Calculated properties

isolated slab with 6 metal-atom layers built from bulk P21/c ZrO2 in the (-111) orientation, bare, 1 Hf_Zr per 44 Å² cell, dopants in the surface cation layer
functional: one-shot HSE06 on r2SCAN+rVV10 orbitals and geometries
remark: the same calculation in r2SCAN+rVV10 missed its lab check
segregation energy from the film's middle (negative if favorable): 0.054 eV per Hf

free-standing La2O3 (0001) thin film of 6 cation layers (hexagonal, P-3m1), indexed on a 3.9 × 3.9 × 6.1 Å cell, 2×2 cell, bare, doped with 1 Hf for La and 1 N for O per 53 Å² cell, dopants in the outermost cation layer
functional: r2SCAN on r2SCAN+rVV10 geometries
remark: the same calculation in r2SCAN+rVV10 missed its lab check; includes a lasting rearrangement of the host
segregation energy from the film's middle (negative if favorable): -0.738 eV per Hf